DFT results

Within HISS, a C vacancy close to the SiO₂/4H-SiC interface, SiO₂ covering both polar faces of the 4H-SiC (depth 5.8 Å in 4H-SiC from interface 2, C-face (0001̄) 4H-SiC/SiO₂, 4-fold Si-coordinated site) (remark: one site in one model; the same calculation in HSE06 missed its lab check) is found to have a transition level above valence band of 4H-SiC (+2/+1) of 1.93 eV, a transition level above valence band of 4H-SiC (+1/0) of 2.02 eV and a transition level above valence band of 4H-SiC (0/-2) of 3.12 eV.